Computed values

We ran Boltzmann equation in the hybrid HSE06, with Y's mass set to 138.9 on YMoO3 (Pnma, #62) (temperature: 300, mass of: Y, mass: 138.9) and found that its mean frequency-normalised phonon broadening at 300 K from HSE06 Boltzmann transport with one element's atomic mass artificially changed is 4.40 %, its proportion of lattice thermal conductivity due to interband phonon tunnelling at 300 K (Boltzmann transport, HSE06, modified mass for one element) is 19.92 %, its Γ_4ph/Γ_total of heat-carrying modes (300 K, BTE, HSE06, modified mass for one element) is 21.4 % and its 50% heat accumulation mean free path Λ50 at 300 K from the Boltzmann transport equation (HSE06, mass substitution on one element) is 6.8 nm.
We ran Boltzmann equation in the hybrid HSE06, with Ba's mass set to 40 on BaMnTeO6 (P312, #149) (temperature: 300, mass of: Ba, mass: 40.0) and found that its mean frequency-normalised phonon broadening at 300 K from HSE06 Boltzmann transport with one element's atomic mass artificially changed is 0.95 %, its proportion of lattice thermal conductivity due to interband phonon tunnelling at 300 K (Boltzmann transport, HSE06, modified mass for one element) is 1.63 %, its Γ_4ph/Γ_total of heat-carrying modes (300 K, BTE, HSE06, modified mass for one element) is 3.8 % and its 50% heat accumulation mean free path Λ50 at 300 K from the Boltzmann transport equation (HSE06, mass substitution on one element) is 35.4 nm.
We ran Boltzmann equation in the hybrid HSE06, with Sn's mass set to 47.9 on AgSnF6 (P-1) (temperature: 300, mass of: Sn, mass: 47.9) and found that its mean frequency-normalised phonon broadening at 300 K from HSE06 Boltzmann transport with one element's atomic mass artificially changed is 6.41 %, its proportion of lattice thermal conductivity due to interband phonon tunnelling at 300 K (Boltzmann transport, HSE06, modified mass for one element) is 20.35 %, its Γ_4ph/Γ_total of heat-carrying modes (300 K, BTE, HSE06, modified mass for one element) is 36.3 % and its 50% heat accumulation mean free path Λ50 at 300 K from the Boltzmann transport equation (HSE06, mass substitution on one element) is 4.5 nm.
We ran Boltzmann equation in the hybrid HSE06, with Te's mass set to 16 on Y3InTe2 (Immm, #71) (temperature: 300, mass of: Te, mass: 16.0) and found that its mean frequency-normalised phonon broadening at 300 K from HSE06 Boltzmann transport with one element's atomic mass artificially changed is 0.55 %, its proportion of lattice thermal conductivity due to interband phonon tunnelling at 300 K (Boltzmann transport, HSE06, modified mass for one element) is 0.75 %, its Γ_4ph/Γ_total of heat-carrying modes (300 K, BTE, HSE06, modified mass for one element) is 16.1 % and its 50% heat accumulation mean free path Λ50 at 300 K from the Boltzmann transport equation (HSE06, mass substitution on one element) is 49.3 nm.
We ran Boltzmann equation in the hybrid HSE06, with Nd's mass set to 60 on Nd2SnTe (I41/amd) (temperature: 300, mass of: Nd, mass: 60.0) and found that its mean frequency-normalised phonon broadening at 300 K from HSE06 Boltzmann transport with one element's atomic mass artificially changed is 0.57 %, its proportion of lattice thermal conductivity due to interband phonon tunnelling at 300 K (Boltzmann transport, HSE06, modified mass for one element) is 2.44 %, its Γ_4ph/Γ_total of heat-carrying modes (300 K, BTE, HSE06, modified mass for one element) is 8.5 % and its 50% heat accumulation mean free path Λ50 at 300 K from the Boltzmann transport equation (HSE06, mass substitution on one element) is 56.8 nm.
When HfV2O6 (Pbcn, #60) (temperature: 300, mass of: Hf, mass: 50.9) is calculated with Boltzmann equation in the hybrid HSE06, with Hf's mass set to 50.9, the mean frequency-normalised phonon broadening at 300 K from HSE06 Boltzmann transport with one element's atomic mass artificially changed is 2.04 %, the proportion of lattice thermal conductivity due to interband phonon tunnelling at 300 K (Boltzmann transport, HSE06, modified mass for one element) is 20.76 %, the Γ_4ph/Γ_total of heat-carrying modes (300 K, BTE, HSE06, modified mass for one element) is 4.7 % and the 50% heat accumulation mean free path Λ50 at 300 K from the Boltzmann transport equation (HSE06, mass substitution on one element) is 10.4 nm.
We ran Boltzmann equation in the hybrid HSE06, with F's mass set to 76 on NiPdF6 (R-3) (temperature: 300, grain: 20, mass of: F, mass: 76.0) and found that its mean frequency-normalised phonon broadening at 300 K from HSE06 Boltzmann transport with one element's atomic mass artificially changed is 1.98 %, its proportion of lattice thermal conductivity due to interband phonon tunnelling at 300 K (Boltzmann transport, HSE06, modified mass for one element) is 3.87 %, its Γ_4ph/Γ_total of heat-carrying modes (300 K, BTE, HSE06, modified mass for one element) is 10.1 % and its 50% heat accumulation mean free path Λ50 at 300 K from the Boltzmann transport equation (HSE06, mass substitution on one element) is 47.0 nm.
We ran Boltzmann equation in the hybrid HSE06, with Ba's mass set to 24 on BaY2NiO5 (Immm, #71) (temperature: 300, mass of: Ba, mass: 24.0) and found that its mean frequency-normalised phonon broadening at 300 K from HSE06 Boltzmann transport with one element's atomic mass artificially changed is 5.71 %, its proportion of lattice thermal conductivity due to interband phonon tunnelling at 300 K (Boltzmann transport, HSE06, modified mass for one element) is 18.70 %, its Γ_4ph/Γ_total of heat-carrying modes (300 K, BTE, HSE06, modified mass for one element) is 13.2 % and its 50% heat accumulation mean free path Λ50 at 300 K from the Boltzmann transport equation (HSE06, mass substitution on one element) is 10.0 nm.